TaVIr2 (P4/mmm), P4/mmm order with 100% unlike pairs by RPA@r²SCAN -> energy relative to the P4/mmm order with 0% unlike pairs 0.576 meV/atom